{"formula": "BaLa2O4", "sg": "Cmcm", "case": "electrons", "xc": "r2SCAN+SOC", "Seebeck coefficient at 300 K (doping 1e+18 per cm³) [μV/K]": -460, "Seebeck coefficient at 300 K (doping 1e+19 per cm³) [μV/K]": -265, "Seebeck coefficient at 300 K (doping 1e+20 per cm³) [μV/K]": -102, "Seebeck coefficient at 300 K (doping 1e+21 per cm³) [μV/K]": -26}
{"formula": "orthorhombic SrLaCuTe2S", "sg": "Cmcm", "case": "free holes", "xc": "HSE06+SOC", "Seebeck coefficient at 300 K (doping 1e+18 per cm³) [μV/K]": 403, "Seebeck coefficient at 300 K (doping 1e+19 per cm³) [μV/K]": 214, "Seebeck coefficient at 300 K (doping 1e+20 per cm³) [μV/K]": 95, "Seebeck coefficient at 300 K (doping 1e+21 per cm³) [μV/K]": 33}
{"formula": "Mg3ZnTe4", "sg": "P-43m", "case": "electrons", "xc": "HSE06+SOC", "Seebeck coefficient at 300 K (doping 1e+18 per cm³) [μV/K]": -314, "Seebeck coefficient at 300 K (doping 1e+19 per cm³) [μV/K]": -153, "Seebeck coefficient at 300 K (doping 1e+20 per cm³) [μV/K]": -49}
{"formula": "tetragonal ordered GaSb0.5P0.5", "sg": "I-42d", "case": "electrons as charge carriers", "xc": "HSE06+SOC", "Seebeck coefficient at 300 K (doping 1e+18 per cm³) [μV/K]": -491, "Seebeck coefficient at 300 K (doping 1e+19 per cm³) [μV/K]": -298, "Seebeck coefficient at 300 K (doping 1e+20 per cm³) [μV/K]": -131, "Seebeck coefficient at 300 K (doping 1e+21 per cm³) [μV/K]": -46}
{"formula": "C2H3KS3", "sg": "P21/c", "case": "electrons", "xc": "HSE06+SOC", "Seebeck coefficient at 300 K (doping 1e+18 per cm³) [μV/K]": -701, "Seebeck coefficient at 300 K (doping 1e+19 per cm³) [μV/K]": -503, "Seebeck coefficient at 300 K (doping 1e+20 per cm³) [μV/K]": -305, "Seebeck coefficient at 300 K (doping 1e+21 per cm³) [μV/K]": -109}
{"formula": "cubic ordered Mg0.25Cd0.75Se", "sg": "P-43m", "case": "free holes", "xc": "HSE06+SOC", "Seebeck coefficient at 300 K (doping 1e+18 per cm³) [μV/K]": 529, "Seebeck coefficient at 300 K (doping 1e+19 per cm³) [μV/K]": 333, "Seebeck coefficient at 300 K (doping 1e+20 per cm³) [μV/K]": 154, "Seebeck coefficient at 300 K (doping 1e+21 per cm³) [μV/K]": 50}
{"formula": "tetragonal SrSiP2", "sg": "I-42d", "case": "electrons as charge carriers", "xc": "r2SCAN+SOC", "Seebeck coefficient at 300 K (doping 1e+18 per cm³) [μV/K]": -451, "Seebeck coefficient at 300 K (doping 1e+19 per cm³) [μV/K]": -267, "Seebeck coefficient at 300 K (doping 1e+20 per cm³) [μV/K]": -170, "Seebeck coefficient at 300 K (doping 1e+21 per cm³) [μV/K]": -84}
{"formula": "CsCu3O2", "sg": "P-3m1", "case": "holes", "xc": "HSE06+SOC", "Seebeck coefficient at 300 K (doping 1e+18 per cm³) [μV/K]": 569, "Seebeck coefficient at 300 K (doping 1e+19 per cm³) [μV/K]": 373, "Seebeck coefficient at 300 K (doping 1e+20 per cm³) [μV/K]": 200, "Seebeck coefficient at 300 K (doping 1e+21 per cm³) [μV/K]": 78}